Simulation summary

## monoclinic gallia, gallium-magnesium pair (Ga_i–Mg_Ga), net charge 0, at the Ga lattice position having 6 O atoms 1.94 to 2.08 Å away
r2SCAN meta-GGA results
remark: such values missed their lab check
initial-state O 1s binding-energy shift from the perfect crystal (one atom 4.3 Å from the defect's centre): 0.07 eV
initial-state O 1s binding-energy shift from the perfect crystal (one atom 5.3 Å from the defect's centre): -0.35 eV

## zircon-type hafnium orthosilicate, phosphorus-lanthanum pair (P_Si–La_Hf), net charge -2 e
r2SCAN meta-GGA results
remark: such values missed their lab check
initial-state O 1s binding-energy shift from the perfect crystal (one atom 0.5 Å from the defect's centre): -0.47 eV
initial-state O 1s binding-energy shift from the perfect crystal (one atom 2.2 Å from the defect's centre): 0.11 eV
initial-state O 1s binding-energy shift from the perfect crystal (one atom 2.4 Å from the defect's centre): -0.23 eV
initial-state O 1s binding-energy shift from the perfect crystal (one atom 2.7 Å from the defect's centre, the lower in value of 2 sorts there): -2.27 eV
initial-state O 1s binding-energy shift from the perfect crystal (one atom 2.7 Å from the defect's centre, the higher in value of 2 sorts there): -0.80 eV
initial-state O 1s binding-energy shift from the perfect crystal (one atom 2.9 Å from the defect's centre): -0.60 eV

## monoclinic ZrO2 [P21/c], C on O's site next to Cl on O's site, charge +3, on the O site with 3 Zr at 2.05 to 2.16 Å
r2SCAN meta-GGA results
remark: such values missed their lab check
initial-state O 1s binding-energy shift from the perfect crystal (one atom 3.9 Å from the defect's centre): 0.31 eV
initial-state O 1s binding-energy shift from the perfect crystal (one atom 4.0 Å from the defect's centre): 0.72 eV
initial-state O 1s binding-energy shift from the perfect crystal (one atom 4.1 Å from the defect's centre): 0.31 eV
initial-state O 1s binding-energy shift from the perfect crystal (one atom 6.2 Å from the defect's centre): 0.67 eV

## monoclinic HfO2 [P21/c], Ca on Hf's site next to interstitial Cu, charge -3
r2SCAN meta-GGA results
remark: such values missed their lab check
initial-state O 1s binding-energy shift from the perfect crystal (one atom 1.7 Å from the defect's centre): -0.57 eV
initial-state O 1s binding-energy shift from the perfect crystal (one atom 1.8 Å from the defect's centre): -0.96 eV
initial-state O 1s binding-energy shift from the perfect crystal (one atom 2.5 Å from the defect's centre): -0.97 eV
initial-state O 1s binding-energy shift from the perfect crystal (one atom 2.7 Å from the defect's centre): -0.91 eV
initial-state O 1s binding-energy shift from the perfect crystal (one atom 2.9 Å from the defect's centre): -0.85 eV
initial-state O 1s binding-energy shift from the perfect crystal (one atom 3.0 Å from the defect's centre): -0.43 eV

## sapphire (aluminium oxide), vacancy-calcium pair (V_Al–Ca_Al), net charge -2 e
r2SCAN meta-GGA results
remark: such values missed their lab check
initial-state O 1s binding-energy shift from the perfect crystal (one atom 4.3 Å from the defect's centre): -1.90 eV
initial-state O 1s binding-energy shift from the perfect crystal (one atom 4.5 Å from the defect's centre): -1.88 eV
initial-state O 1s binding-energy shift from the perfect crystal (one atom 4.6 Å from the defect's centre): -1.39 eV

## cubic yttrium(III) oxide, zirconium-fluorine pair (Zr_Y–F_O), net charge -2, at the Y lattice position having 6 O atoms 2.25 to 2.33 Å away
r2SCAN meta-GGA results
remark: such values missed their lab check; the ground state's spin is unsure
initial-state O 1s binding-energy shift from the perfect crystal (one atom 3.7 Å from the defect's centre, the lower in value of 2 sorts there): -0.53 eV
initial-state O 1s binding-energy shift from the perfect crystal (one atom 3.7 Å from the defect's centre, the higher in value of 2 sorts there): -0.11 eV
initial-state O 1s binding-energy shift from the perfect crystal (one atom 4.0 Å from the defect's centre): -0.23 eV
initial-state O 1s binding-energy shift from the perfect crystal (one atom 4.8 Å from the defect's centre): -0.50 eV

## hexagonal lanthanum(III) oxide, nitrogen-fluorine pair (N_O–F_O), net charge -2, on 6-fold O (O–La distance 2.73 Å) and 4-fold O (O–La distances 2.37 to 2.45 Å) sites
r2SCAN meta-GGA results
remark: such values missed their lab check
initial-state O 1s binding-energy shift from the perfect crystal (one atom 3.1 Å from the defect's centre, the lower in value of 2 sorts there): -0.20 eV
initial-state O 1s binding-energy shift from the perfect crystal (one atom 3.1 Å from the defect's centre, the higher in value of 2 sorts there): -0.13 eV
initial-state O 1s binding-energy shift from the perfect crystal (one atom 3.6 Å from the defect's centre, the lower in value of 2 sorts there): -0.18 eV
initial-state O 1s binding-energy shift from the perfect crystal (mean over 2 atoms 3.6 Å from the defect's centre, the higher in value of 2 sorts there): -0.11 eV
initial-state O 1s binding-energy shift from the perfect crystal (one atom 4.5 Å from the defect's centre): -0.15 eV
initial-state O 1s binding-energy shift from the perfect crystal (one atom 5.2 Å from the defect's centre): -0.24 eV

## HZO (HfZrO4) [Pc], vacancy-lanthanum pair (V_O–La_Hf), polar orthorhombic polymorph, (001) planes occupied alternately by hafnium and zirconium, defect of net charge -1 at the oxygen position 2.04 to 2.13 Å from 2 Hf and 2.17 Å from 1 Zr
r2SCAN meta-GGA results
remark: such values missed their lab check
initial-state O 1s binding-energy shift from the perfect crystal (one atom 3.7 Å from the defect's centre): -0.08 eV

## bixbyite indium sesquioxide [Ia-3], titanium-nitrogen pair (Ti_In–N_O), net charge 0, at the In lattice position having 6 O atoms 2.13 to 2.23 Å away
r2SCAN meta-GGA results
remark: such values missed their lab check
initial-state O 1s binding-energy shift from the perfect crystal (one atom 3.6 Å from the defect's centre): -0.03 eV
initial-state O 1s binding-energy shift from the perfect crystal (mean over 2 atoms 3.7 Å from the defect's centre): -0.08 eV
initial-state O 1s binding-energy shift from the perfect crystal (one atom 3.8 Å from the defect's centre): -0.11 eV
initial-state O 1s binding-energy shift from the perfect crystal (one atom 4.8 Å from the defect's centre): 0.11 eV

## quartz-type germanium oxide, nitrogen-nitrogen pair (N_O–N_O), net charge 0 e
r2SCAN meta-GGA results
remark: such values missed their lab check
initial-state O 1s binding-energy shift from the perfect crystal (one atom 5.2 Å from the defect's centre): -0.11 eV
initial-state O 1s binding-energy shift from the perfect crystal (one atom 5.3 Å from the defect's centre): -0.12 eV
initial-state O 1s binding-energy shift from the perfect crystal (one atom 6.7 Å from the defect's centre): -0.11 eV

## rhombohedral lanthanum aluminum oxide [R-3c], hydrogen-hydrogen pair (H_i–H_i), net charge +2 e
r2SCAN meta-GGA results
remark: such values missed their lab check
initial-state O 1s binding-energy shift from the perfect crystal (mean over 2 atoms 1.6 Å from the defect's centre): 0.56 eV
initial-state O 1s binding-energy shift from the perfect crystal (mean over 2 atoms 2.1 Å from the defect's centre): 2.05 eV
initial-state O 1s binding-energy shift from the perfect crystal (mean over 2 atoms 3.2 Å from the defect's centre): 0.27 eV
initial-state O 1s binding-energy shift from the perfect crystal (mean over 2 atoms 3.4 Å from the defect's centre): 0.26 eV

## alpha-quartz SiO2 [P3221], N on O's site next to Zr on Si's site, charge +1
r2SCAN meta-GGA results
remark: such values missed their lab check
initial-state O 1s binding-energy shift from the perfect crystal (one atom 1.6 Å from the defect's centre): 1.84 eV
initial-state O 1s binding-energy shift from the perfect crystal (one atom 2.1 Å from the defect's centre): 0.45 eV
initial-state O 1s binding-energy shift from the perfect crystal (one atom 2.2 Å from the defect's centre): 0.56 eV
initial-state Si 2p binding-energy shift from the perfect crystal (one atom 2.5 Å from the defect's centre): 0.95 eV
initial-state O 1s binding-energy shift from the perfect crystal (one atom 2.7 Å from the defect's centre): 1.86 eV
initial-state Si 2p binding-energy shift from the perfect crystal (one atom 3.2 Å from the defect's centre): 0.66 eV